Computed values

LuTlS2 in R-3m, (11-20) surface, 5.8 Å film by HSE06 -> EA 2.84 eV
(11$\bar{2}$0)-oriented AuCaP surface in P6$_3$/mmc, 6.3 Å film by HSE06 -> EA 3.85 eV
(1 0 0)-oriented GaIn$_4$AsSb$_4$ surface in I$\bar{4}$m2, 4.5 Å film by GGA-PBEsol -> EA 4.02 eV
Li3SbO4 in P2/c, (110) surface, 7.6 Å film by LDA -> EA 3.40 eV
(0 1 0)-oriented KGeF$_2$Cl surface in P2$_1$/m, 8.8 Å film by HISS -> EA 1.86 eV
(1 1 0)-oriented FeNaCs$_2$Cl$_6$ double perovskite surface in Fm$\bar{3}$m, 10.9 Å film by HISS -> EA 4.59 eV
Ag2SiTe3 in P21/c, (010) surface, 10.9 Å film by WC -> EA 4.13 eV
(1 1 0)-oriented ZnFrI$_3$ surface in Cmc2$_1$, 14.5 Å film by HSE06 -> EA 2.03 eV
Ba2SrS3 in Immm, (100) surface, 11.0 Å film by HSEsol+SOC -> EA 1.75 eV
(1 0 0)-oriented AlCd$_2$AgS$_4$ surface in I$\bar{4}$2m, 8.6 Å film by HSE06 -> EA 4.56 eV
Mo3S2Se4, sheet by r²SCAN (remark: doubtful) -> EA 3.93 eV
SiAs, neutral Si vacancy (site 3 of 3) in a sheet, 36-atom cell by HISS+SOC -> EA 4.71 eV
WSTe, neutral $\mathrm{S_{W}}$ center (6-fold site) in a sheet, 36-atom cell by GGA-PBEsol -> EA 4.24 eV
(11$\bar{2}$0)-oriented PtKO$_6$I surface in P312, 7.8 Å film by r²SCAN+D3(BJ)-ATM -> EA 5.39 eV
Hg3ZnSe2Te2 in R3m, (11-20) surface, 8.8 Å film by GAM -> EA 4.21 eV
(1 0 0)-oriented CdCsAs surface in P4/nmm, 11.5 Å film by GGA-PBEsol -> EA 2.70 eV
(1 0 0)-oriented Hg$_4$MgSTe$_4$ surface in I$\bar{4}$m2, 4.5 Å film by PBEsol+D3 -> EA 4.10 eV
Rb3TaSe2Po2 in Fmm2, (110) surface, 8.5 Å film by SCAN+rVV10 -> EA 3.03 eV
(0 0 1)-oriented perovskite CoYbO$_3$ surface, 10.0 Å film by GGA-PBEsol (remark: 4f levels left out) -> EA 4.84 eV
SbSe2 in C2/m, sheet, 1 layer by HSE06+D3 -> EA 3.79 eV
CsNa2H2F in Immm, (010) surface, 11.5 Å film by r²SCAN -> EA 0.47 eV
BaTiO3 in C2/c, (010) surface, 10.8 Å film by LDA -> EA 1.56 eV [measured: BaTiO3 (P4mm): electron affinity = 3.82 eV]
(0 1 0)-oriented TlCs$_2$Sb surface in Imm2, 9.4 Å film by PBEsol+D3(BJ) -> EA 1.97 eV
Pb4SnSe2Te3 in Imm2, (010) surface, 12.6 Å film by GGA-PBEsol -> EA 3.63 eV